A lanthanum-for-hafnium substitution paired with the oxygen vacancy in zircon-type hafnium(IV) silicate (charge -1, atom: Hf with 7 O at 2.07 to 2.26 Å, 2.3 Å from the defect) was studied in r2SCAN ΔSCF (remark: such values missed their lab check, which had only other elements; the frozen core may make Hf's shifts 10 to 20% too large), where its core-level Hf 4f binding-energy shift (relative to the perfect crystal) equals -0.66 eV, its initial-state part of the Hf 4f shift (relative to the perfect crystal) equals -0.37 eV and its final-state (screening) part of the Hf 4f shift (relative to the perfect crystal) equals -0.29 eV.
A carbon-for-oxygen substitution paired with a tungsten-for-hafnium substitution in baddeleyite-type hafnium(IV) oxide (charge 0, on the O site with 3 Hf at 2.04 to 2.14 Å, atom: Hf with 6 O at 2.04 to 2.24 Å and 1 C at 2.20 Å, 2.2 Å from the defect) was studied in PBEsol ΔSCF on r2SCAN geometries (remark: such values missed their lab check, which had only other elements; the frozen core may make Hf's shifts 10 to 20% too large), where its core-level Hf 4f binding-energy shift (relative to the perfect crystal) equals -0.41 eV.